- beryllium-doped GaSb with a dopant concentration of 10^19.33 cm⁻³, grown at 700 °C and anion share 1: VASP (PBEsol with hybrid band edges) log₁₀ of the hole density in cm⁻³ 19.33, decimal logarithm of the compensation charge density in cm⁻³ 16.58, supersaturation expressed as a chemical potential difference -0.377 eV
- Ta-doped (10^20.61 cm⁻³) WSe<sub>2</sub> alloyed with 5% WS<sub>2</sub> and grown at 1100 °C with an anion share of 0.8: HSE06 defect energies with mass action log₁₀ of the hole density in cm⁻³ 20.61, supersaturation expressed as a chemical potential difference -0.167 eV
- GaAs, doped with 10^20 cm⁻³ Be, grown at 750 °C with anion share 0.6 and 10^−1 bar of hydrogen, annealed at 400 °C: VASP (PBEsol) log₁₀ of the hole density in cm⁻³ 20.00, acceptor energy level 0.0202 eV, supersaturation expressed as a chemical potential difference -0.414 eV
- beryllium-doped BP with a dopant concentration of 10^18.95 cm⁻³, grown at 1100 °C and anion share 1: VASP (PBEsol with hybrid band edges) log₁₀ of the hole density in cm⁻³ 18.69, decimal logarithm of the compensation charge density in cm⁻³ 16.88, supersaturation expressed as a chemical potential difference 0.348 eV
- sodium-doped SnSe with a dopant concentration of 10^18.85 cm⁻³, grown at 460 °C and anion share 1: VASP (PBEsol with hybrid band edges) log₁₀ of the hole density in cm⁻³ 19.04, decimal logarithm of the compensation charge density in cm⁻³ 13.64, supersaturation expressed as a chemical potential difference -0.314 eV
- GaSb grown in a hydrogen ambient (10^−1 bar, 700 °C, anion share 0.75) with Zn at a doping level of 10^20 cm⁻³ and given a post-growth anneal at 400 °C: HSE (33% exact exchange) defect energies in mass action log₁₀ of the hole density in cm⁻³ 20.00, log₁₀ solid solubility (cm⁻³) 20.56, supersaturation expressed as a chemical potential difference -0.345 eV
- zinc-doped GaP with a dopant concentration of 10^17.3 cm⁻³, grown at 600 °C and anion share 0: VASP (PBEsol with hybrid band edges) log₁₀ of the hole density in cm⁻³ 17.25, decimal logarithm of the compensation charge density in cm⁻³ 14.77, supersaturation expressed as a chemical potential difference -0.0562 eV
- Be-doped (10^19.88 cm⁻³) GaAs alloyed with 50% GaP and grown at 1000 °C with an anion share of 0.67: our DFT code (r2SCAN) log₁₀ of the hole density in cm⁻³ 19.88, decimal logarithm of the compensation charge density in cm⁻³ 15.63, log₁₀ solid solubility (cm⁻³) 20.42, supersaturation expressed as a chemical potential difference -0.301 eV